Computed values

Within SevenNet-0 (machine-learned potential), orthorhombic CrGa₂TeO₈ [Cmmm, orthorhombic] (-2.4% biaxial strain in the (001) plane) is found to have a volume of 10.4 Å³ per atom.
AgCu3Al6 [P3m1] was studied in PET-OMat-S (machine-learned potential), where its volume equals 15.7 Å³ per atom.